r²SCAN gives Ca₂PtInO₆ [No. 14] an elastic stiffness constant C46 of 1.6 GPa.